DFT results

| Formula | Case | Theory | Remark | Result |
|---|---|---|---|---|
| polar orthorhombic (Pca21) ZrO2 with Sr on 3.12% of the cation sites and compensating vacancies on 1.56% of the O sites | (111) film at -1% biaxial strain, one quasi-random Zr31SrO63 cell, uniform polarization reversal with the polar and spacer layers swapping roles | GGA-PBEsol | not checked against measurements | ferroelectric switching barrier 43.6 meV per formula unit; energy of the switched state relative to the initial state, with the dopant sites unchanged 26.3 meV per formula unit; Ps = ΔP/2 along the c axis 51.0 μC/cm² |
| wurtzite GaN with B on 20.8% of the cation sites | stress-free, one quasi-random Ga38B10N48 cell, uniform polarization reversal through the layered hexagonal structure | GGA-PBEsol | not checked against measurements | ferroelectric switching barrier 406.8 meV per formula unit; energy of the switched state relative to the initial state, with the dopant sites unchanged 4.8 meV per formula unit |
| w-AlN:B with B at 16.7% of cation sites | (0001) film at +3% biaxial strain, one quasi-random Al40B8N48 cell, lowest unconstrained path found for polarization reversal in 48 formula units | r2SCAN meta-GGA | not checked against measurements | ferroelectric switching barrier 69.5 meV per formula unit |
| yttrium-doped Hf₀.₅Zr₀.₅O₂ in the polar Pca2_1 phase, Y on 6.25% of cation sites with compensating V_O on 1.56% of O sites | (111) film at +3% biaxial strain, one quasi-random Hf15Zr15Y2O63 cell, uniform polarization reversal with the polar and spacer layers swapping roles | r²SCAN+rVV10 | not checked against measurements; the band's highest image may be no saddle | ferroelectric switching barrier 22.6 meV per formula unit |
| Na-Sc co-doped wurtzite ZnO with 4.17% Na and 4.17% Sc on the cation sites | stress-free, one quasi-random Zn44Na2Sc2O48 cell, uniform polarization reversal through the layered hexagonal structure | r2SCAN meta-GGA | not checked against measurements | ferroelectric switching barrier 89.9 meV per formula unit; energy of the switched state relative to the initial state, with the dopant sites unchanged 3.2 meV per formula unit; Ps = ΔP/2 along the c axis 82.4 μC/cm² |
| polar orthorhombic (Pca21) Hf0.5Zr0.5O2 with Al on 6.25% of the cation sites, Ce on 3.12% of the cation sites and compensating vacancies on 1.56% of the O sites | stress-free, one quasi-random Zr15Hf14Al2CeO63 cell, uniform polarization reversal with oxygen crossing the cation planes, through Pbcm | HSE06 on r²SCAN+rVV10 geometries | not checked against measurements | ferroelectric switching barrier 178.4 meV per formula unit |
| w-AlN:Lu with Lu at 8.33% of cation sites | (0001) film at +1% biaxial strain, one quasi-random Al44Lu4N48 cell, lowest unconstrained path found for polarization reversal in 48 formula units | r2SCAN meta-GGA | not checked against measurements | ferroelectric switching barrier 73.6 meV per formula unit |
| w-AlN:Y with Y at 16.7% of cation sites | (0001) film at -3% biaxial strain, one quasi-random Al40Y8N48 cell, lowest unconstrained path found for polarization reversal in 48 formula units | r²SCAN+rVV10 | not checked against measurements | ferroelectric switching barrier 63.7 meV per formula unit |
| In,Ta-codoped polar orthorhombic HfO₂ (Pca2₁) with 3.12% In and 3.12% Ta on the cation sites | stress-free, one quasi-random Hf30InTaO64 cell, uniform polarization reversal through the tetragonal structure | HSE06 on r²SCAN+rVV10 geometries | not checked against measurements | ferroelectric switching barrier 76.9 meV per formula unit |
| polar orthorhombic (Pca21) ZrO2 with Mg on 3.12% of the cation sites and compensating vacancies on 1.56% of the O sites | (001) film at +3% biaxial strain, one quasi-random Zr31MgO63 cell, lowest unconstrained path found for polarization reversal in 32 formula units | GGA-PBEsol | not checked against measurements; the path passes a structure below both polar states; its saddle is one of uniform reversal | ferroelectric switching barrier 7.5 meV per formula unit |
| wurtzite Al0.67Sc0.33N with Ca on 2.08% of the cation sites and Hf on 2.08% of the cation sites | stress-free, one quasi-random Al30Sc16HfCaN48 cell, uniform polarization reversal through the layered hexagonal structure | GGA-PBEsol | not checked against measurements | ferroelectric switching barrier 49.1 meV per formula unit; energy of the switched state relative to the initial state, with the dopant sites unchanged 7.3 meV per formula unit; Ps = ΔP/2 along the c axis 104.3 μC/cm² |
| Ge-doped polar orthorhombic Hf₀.₅Zr₀.₅O₂ (Pca2₁) with Ge on 6.25% of cation sites | (001) film at -2% biaxial strain, one quasi-random Hf15Zr15Ge2O64 cell, uniform polarization reversal with the polar and spacer layers swapping roles | GGA-PBEsol | not checked against measurements | ferroelectric switching barrier 39.0 meV per formula unit; energy of the switched state relative to the initial state, with the dopant sites unchanged 0.3 meV per formula unit; Ps = ΔP/2 along the c axis 53.0 μC/cm² |
| Ce-doped polar orthorhombic HfO₂ (Pca2₁) with Ce on 9.38% of cation sites | stress-free, one quasi-random Hf29Ce3O64 cell, uniform polarization reversal with the polar and spacer layers swapping roles | DFT-LDA | not checked against measurements; another path to the same state is lower | ferroelectric switching barrier 119.3 meV per formula unit |
| wurtzite GaN with Sc on 33.3% of the cation sites, with the dopants confined to every second basal plane | stress-free, Ga32Sc16N48 cell, lowest unconstrained path found for polarization reversal in 48 formula units | r²SCAN+rVV10 | not checked against measurements | ferroelectric switching barrier 88.0 meV per formula unit |
| V-substituted orthorhombic Pca2_1 HfO₂ (V on 12.5% of cation sites) compensated by vacancies on 3.12% of cation sites | stress-free, one quasi-random Hf27V4O64 cell, uniform polarization reversal with oxygen crossing the cation planes, through Pbcm | r2SCAN meta-GGA | not checked against measurements | ferroelectric switching barrier 171.9 meV per formula unit; energy of the switched state relative to the initial state, with the dopant sites unchanged 5.6 meV per formula unit; Ps = ΔP/2 along the c axis 82.6 μC/cm² |
| Ti-doped polar orthorhombic ZrO₂ (Pca2₁) with Ti on 6.25% of cation sites | (001) film at -2% biaxial strain, one quasi-random Zr30Ti2O64 cell, lowest unconstrained path found for polarization reversal in 32 formula units | GGA-PBEsol | not checked against measurements; the path passes a structure below both polar states | ferroelectric switching barrier 25.6 meV per formula unit |